ordered SnS₀.₆Se₁.₄ [P3m1] (+3% biaxial strain in the (0001) plane, other dimensions held) was studied in r2SCAN+rVV10, where its calculated band gap equals 0.9 eV.
ordered Ti₀.₅Hf₀.₅Si [Pmmm] was studied in LDA, where its calculated band gap equals 0.0 eV.
Within PW91, Zr₂TiNiSi₄ [Pm] is found to have a calculated band gap of 0.0 eV.
Within PBEsol, Ge₂ZrTiO₆ [P4/mmm] is found to have a calculated band gap of 1.1 eV.